{"compound": "CoAgCu6", "space_group": "P4/mmm", "system": "-1% biaxial strain in the (001) plane", "method": "PBE", "remark": "doubtful", "strain normal to the (001) plane [%]": 1.440}
{"compound": "W2Mo2GeSi7", "space_group": "#99", "system": "-2.4% biaxial strain in the (001) plane", "method": "r2SCAN", "strain normal to the (001) plane [%]": 0.978}
{"compound": "In6GaP5As2", "space_group": "#107", "system": "+1.6% biaxial strain in the (001) plane", "method": "r2SCAN", "strain normal to the (001) plane [%]": -2.775}
{"compound": "BaPbTi2O6", "space_group": "I4mm", "system": "-0.8% biaxial strain in the (001) plane", "method": "PBEsol", "strain normal to the (001) plane [%]": 1.802}
{"compound": "Zr3TiO8", "space_group": "I-42m", "system": "+2% biaxial strain in the (001) plane", "method": "PBE", "strain normal to the (001) plane [%]": -1.225}
{"compound": "defect chalcopyrite zinc indium selenide", "system": "-2% biaxial strain in the (001) plane", "method": "PBE", "strain normal to the (001) plane [%]": 1.891}
{"compound": "FePtNi3 intermetallic", "space_group": "#107", "system": "+1% biaxial strain in the (001) plane", "method": "PBE", "strain normal to the (001) plane [%]": -1.317}
{"compound": "In2CO", "space_group": "#123", "system": "-2% biaxial strain in the (001) plane", "method": "PBE", "strain normal to the (001) plane [%]": 1.583}
{"compound": "Mn6RuPdN2 (manganese ruthenium palladium nitride)", "space_group": "#123", "system": "+1.5% biaxial strain in the (001) plane", "method": "PBE", "remark": "doubtful", "strain normal to the (001) plane [%]": -0.822}
{"compound": "AlHf2VO8 (aluminum hafnium vanadium oxide)", "space_group": "#82", "system": "+3.6% biaxial strain in the (001) plane", "method": "PBE", "strain normal to the (001) plane [%]": -2.807}
{"compound": "beta-elemental tin", "space_group": "#141", "system": "+1% biaxial strain in the (001) plane", "method": "PBE", "strain normal to the (001) plane [%]": -0.679}
{"compound": "ordered Ga0.875Al0.125P", "space_group": "#115", "system": "+2.4% biaxial strain in the (001) plane", "method": "PBEsol", "strain normal to the (001) plane [%]": -2.232}
{"compound": "La2Co3Cu3 intermetallic", "space_group": "#47", "system": "+2.4% biaxial strain in the (001) plane", "method": "LDA", "remark": "doubtful", "strain normal to the (001) plane [%]": -2.725}
{"compound": "Na2HgO2", "space_group": "I4/mmm", "system": "+2.4% biaxial strain in the (001) plane", "method": "PBE", "strain normal to the (001) plane [%]": -0.591}
{"compound": "CaGaN (calcium gallium nitride)", "space_group": "#129", "system": "-1.6% biaxial strain in the (001) plane", "method": "PBEsol", "strain normal to the (001) plane [%]": 0.627}
{"compound": "tetragonal strontium titanium trioxide", "system": "-2% biaxial strain in the (001) plane", "method": "PBE", "strain normal to the (001) plane [%]": 1.531}
{"compound": "Hf2ZrTiO8 (hafnium zirconium titanium oxide)", "space_group": "#111", "system": "-1.5% biaxial strain in the (001) plane", "method": "PBEsol", "strain normal to the (001) plane [%]": 1.179}
{"compound": "layered perovskite KLaTiO4", "system": "-0.8% biaxial strain in the (001) plane", "method": "r2SCAN", "strain normal to the (001) plane [%]": 0.958}
{"compound": "tetragonal perovskite monostrontium ruthenate", "space_group": "#140", "system": "-1.5% biaxial strain in the (001) plane", "method": "PBEsol", "strain normal to the (001) plane [%]": 1.344}
{"compound": "MoFe2Al intermetallic", "space_group": "#139", "system": "-3% biaxial strain in the (001) plane", "method": "PBE", "strain normal to the (001) plane [%]": 3.049}
{"compound": "HfO2", "space_group": "P42/nmc", "system": "+1.5% biaxial strain in the (001) plane", "method": "PBEsol", "strain normal to the (001) plane [%]": -0.554}
{"compound": "SrCu2O2", "space_group": "I41/amd", "system": "-0.8% biaxial strain in the (001) plane", "method": "PBE", "strain normal to the (001) plane [%]": 0.579}
{"compound": "Sc5N4P", "space_group": "#87", "system": "+1.5% biaxial strain in the (001) plane", "method": "PBE", "strain normal to the (001) plane [%]": -0.753}
{"compound": "Pt3Ni3GeSi2", "space_group": "I-4m2", "system": "+1.5% biaxial strain in the (001) plane", "method": "PBEsol", "strain normal to the (001) plane [%]": -2.045}
{"compound": "Ca2ZnN2 (calcium zinc nitride)", "space_group": "#139", "system": "+2.4% biaxial strain in the (001) plane", "method": "PBEsol", "strain normal to the (001) plane [%]": -0.809}
{"compound": "AgIn intermetallic", "space_group": "#123", "system": "+1.2% biaxial strain in the (001) plane", "method": "LDA", "strain normal to the (001) plane [%]": -1.170}
{"compound": "Pb2AlNbO6 (lead aluminum niobium oxide)", "space_group": "#123", "system": "+2% biaxial strain in the (001) plane", "method": "PBE", "strain normal to the (001) plane [%]": -1.587}
{"compound": "NiAl2 intermetallic", "space_group": "#139", "system": "-0.5% biaxial strain in the (001) plane", "method": "PBEsol", "strain normal to the (001) plane [%]": 0.680}
{"compound": "BaFeCoAs2 (barium iron cobalt arsenide)", "space_group": "#119", "system": "+2% biaxial strain in the (001) plane", "method": "PBE", "strain normal to the (001) plane [%]": -2.091}
{"compound": "barium indium niobate (Ba2InNbO6)", "space_group": "#123", "system": "-1% biaxial strain in the (001) plane", "method": "PBE", "strain normal to the (001) plane [%]": 0.794}
{"compound": "CsSn2Cl5", "space_group": "I4/mcm", "system": "+1% biaxial strain in the (001) plane", "method": "PBE", "strain normal to the (001) plane [%]": -0.745}
{"compound": "ZnO", "space_group": "P42/mnm", "system": "+1% biaxial strain in the (001) plane", "method": "PBEsol", "strain normal to the (001) plane [%]": -1.034}